With PW91, we obtain for the (10-10) surface of wurtzite ZnTe (P63mc) (15.1 Å film) (remark: doubtful: it includes the strain energy of another functional's geometry) a surface energy of 0.22 J/m². Measurements on ZnTe (F-43m) find a surface energy of 0.56 J/m² ((110) face, fracture energy, fracture experiments).
Calculations on the orthorhombic Zn5SSe3Te (010) surface (Imm2) (4.0 Å film) with DFT-PBEsol yield a surface energy of 0.33 J/m².